Computed values

[HSE06] Rb2Na2Cd2Te3Se [Pm]: calculated E_gap = 2.26 eV
[MACE-MPA-0 (machine-learned potential)] ZrTiGe [Ima2]: cell volume per atom = 18.2 Å^3/atom
[PET-OMAD-S (machine-learned potential)] Mg5CdLa8Ge2 [I4/mmm]: B_0 = 40 GPa
[HSE06] In2GaAl3As6 [P31m], neutral antisite indium on the aluminum sublattice, 36-atom cell, from the pure elements (remark: doubtful: it includes the strain energy of another functional's geometry): defect formation energy = 0.53 eV
[BEEF-vdW] G-phase Ti6Ni7Al16, neutral antisite nickel on the aluminum sublattice (12-fold site), 29-atom cell, from the pure elements: defect formation energy = 0.30 eV
[r2SCAN] CsBH4 (cesium borohydride) [F-43m], (001) facet, 10.8 Å film: ionization potential (IP) = 6.71 eV
[r²SCAN+D3(BJ)] Ba2LaN2 [C2/m]: cell volume per atom = 27.1 Å^3/atom
[r2SCAN] Ag3AuSb4Te4 [Cm]: calculated E_gap = 0.00 eV